We ran r²SCAN on Ru9Al3B8 (P-62m) and found that its interband ε2 (0.5 eV) is 9.0, its interband ε2 (0.75 eV) is 8.5, its interband ε2 (1 eV) is 15, its interband ε2 (1.25 eV) is 24, its interband ε2 (1.5 eV) is 22 and its interband ε2 (2 eV) is 17.
We ran r²SCAN on Ba3Au3Ga2 (Cmcm) and found that its interband ε2 (3 eV) is 8.3 and its interband ε2 (5 eV) is 6.4.
We ran r²SCAN on Mg2Pt3Ge2 (R3m) and found that its interband ε2 (0.5 eV) is 75, its interband ε2 (0.75 eV) is 44, its interband ε2 (1 eV) is 38, its interband ε2 (1.25 eV) is 31, its interband ε2 (1.5 eV) is 30 and its interband ε2 (2 eV) is 15.
We ran r²SCAN on Hf2ZrIn (P4/mmm) and found that its interband ε2 (0.5 eV) is 55, its interband ε2 (0.75 eV) is 58, its interband ε2 (1 eV) is 59, its interband ε2 (1.25 eV) is 39, its interband ε2 (1.5 eV) is 30 and its interband ε2 (2 eV) is 21.
We ran r²SCAN on WMnPd6 (P4/mmm) and found that its interband ε2 (3 eV) is 24 and its interband ε2 (5 eV) is 6.5.
We ran r²SCAN on SrLaIn2 (Pmmm) and found that its interband ε2 (3 eV) is 7.7 and its interband ε2 (5 eV) is 5.2.
We ran r²SCAN on Ca2LaIn9 (P4/mmm) and found that its interband ε2 (3 eV) is 5.6 and its interband ε2 (5 eV) is 5.4.
We ran r²SCAN on SrAg3In4 (P4/mmm) and found that its interband ε2 (0.5 eV) is 61, its interband ε2 (0.75 eV) is 49, its interband ε2 (1 eV) is 45, its interband ε2 (1.25 eV) is 29, its interband ε2 (1.5 eV) is 22 and its interband ε2 (2 eV) is 12.
When Ca5ScIn6 (Immm) is calculated with r²SCAN, the interband ε2 (0.5 eV) is 82, the interband ε2 (0.75 eV) is 38, the interband ε2 (1 eV) is 22, the interband ε2 (1.25 eV) is 19, the interband ε2 (1.5 eV) is 22 and the interband ε2 (2 eV) is 18.
We ran r²SCAN on Sr2Pd4ZnSn3 (P-4m2) and found that its interband ε2 (0.5 eV) is 79, its interband ε2 (0.75 eV) is 48, its interband ε2 (1 eV) is 29, its interband ε2 (1.25 eV) is 21, its interband ε2 (1.5 eV) is 16 and its interband ε2 (2 eV) is 9.3.
We ran r²SCAN on La6CoZn2 (P-62m) and found that its interband ε2 (3 eV) is 9.2 and its interband ε2 (5 eV) is 5.3.
We ran r²SCAN on Co2Ir3 (R-3m) and found that its interband ε2 (3 eV) is 17 and its interband ε2 (5 eV) is 6.4.
When Ca2Sn3Bi3 (P-62m) is calculated with r²SCAN+rVV10, the interband ε2 (0.5 eV) is 20, the interband ε2 (0.75 eV) is 18, the interband ε2 (1 eV) is 19, the interband ε2 (1.25 eV) is 27, the interband ε2 (1.5 eV) is 26 and the interband ε2 (2 eV) is 39.
When YScS2 (R-3m) is calculated with r²SCAN, the interband ε2 (0.5 eV) is 16, the interband ε2 (0.75 eV) is 4.8, the interband ε2 (1 eV) is 2.7, the interband ε2 (1.25 eV) is 2.0, the interband ε2 (1.5 eV) is 1.8 and the interband ε2 (2 eV) is 1.5.
When TiPtCu (I4mm) is calculated with r²SCAN, the interband ε2 (3 eV) is 29 and the interband ε2 (5 eV) is 10.
When AcNiZn (P-6m2) is calculated with r²SCAN, the interband ε2 (0.5 eV) is 51, the interband ε2 (0.75 eV) is 51, the interband ε2 (1 eV) is 47, the interband ε2 (1.25 eV) is 41, the interband ε2 (1.5 eV) is 26 and the interband ε2 (2 eV) is 20.